| compound | symmetry | system | method | remark | result |
|---|---|---|---|---|---|
| tetragonal Ga<sub>5</sub>P<sub>2</sub>As<sub>2</sub>Sb | I-4m2, No. 119 | - | DFT-PBE | - | m<sub>h</sub>* (harmonic average over directions) 0.110 m₀ |
| tetragonal ScYAl<sub>2</sub>O<sub>6</sub> | I-42m, No. 121 | - | DFT-PBEsol | - | m<sub>h</sub>* (harmonic average over directions) 1.051 m₀ |
| tetragonal LiAuO | I4/mmm, No. 139 | - | r²SCAN+D3(BJ)-ATM | - | m<sub>h</sub>* (harmonic average over directions) 1.733 m₀; Hill shear modulus 26.47 GPa; VRH Young's modulus 71.67 GPa; elastic stiffness constant C<sub>11</sub> 137.6 GPa; elastic stiffness constant C<sub>12</sub> 89.77 GPa |
| monoclinic YSc<sub>2</sub>GaN<sub>4</sub> | Cm, No. 8 | - | DFT-PBE | - | m<sub>h</sub>* (harmonic average over directions) 0.516 m₀ |
| MgO | Fm-3m | - | DFT-PBE | - | m<sub>h</sub>* (harmonic average over directions) 0.853 m₀ |
| tetragonal Pb<sub>2</sub>ZrSnO<sub>6</sub> | P4/mmm, No. 123 | - | DFT-PBE | doubtful | m<sub>h</sub>* (harmonic average over directions) 1.648 m₀ |
| gallium(II) sulfide | - | freestanding sheet | DFT-PBEsol | doubtful | m<sub>h</sub>* (harmonic average over directions) 3.187 m₀ |
| monoclinic SnMgSiGeN<sub>4</sub> | Cm, No. 8 | - | DFT-PBEsol | doubtful | m<sub>h</sub>* (harmonic average over directions) 0.610 m₀ |
| Al2SeS | R3m | - | PBE+D3(BJ) | - | m<sub>h</sub>* (harmonic average over directions) 0.513 m₀ |
| trigonal NaLi<sub>5</sub>As<sub>2</sub> | P3m1, No. 156 | - | AM05 | - | m<sub>h</sub>* (harmonic average over directions) 0.441 m₀ |
| LuYAl2O6 | P4/mmm | - | DFT-PBEsol | - | m<sub>h</sub>* (harmonic average over directions) 0.729 m₀ |
| β-copper(I) tetraiodomercurate(II) | - | +2.4% biaxial strain in the (100) plane | DFT-PBEsol | - | m<sub>h</sub>* (harmonic average over directions) 0.365 m₀; strain energy per atom 2.207 meV per atom; mean in-plane stress σ<sub>∥</sub> (positive = tensile) 0.480 GPa |
| monoclinic BaAl<sub>2</sub>ZrO<sub>6</sub> | P2<sub>1</sub>/m, No. 11 | - | DFT-PBE | - | m<sub>h</sub>* (harmonic average over directions) 1.475 m₀ |
| orthorhombic GaAlSb<sub>2</sub> | Ima2, No. 46 | - | DFT-PBE | doubtful: the gap is so narrow that the bands may be inverted | m<sub>h</sub>* (harmonic average over directions) 0.051 m₀ |
| rhombohedral SrCaS<sub>2</sub> | R-3m, No. 166 | - | SCAN | - | m<sub>h</sub>* (harmonic average over directions) 0.549 m₀ |
| beta-zinc pyrovanadate | C2/m, No. 12 | +3% biaxial strain in the (010) plane, other dimensions held | DFT-PBEsol | doubtful | m<sub>h</sub>* (harmonic average over directions) 1.410 m₀ |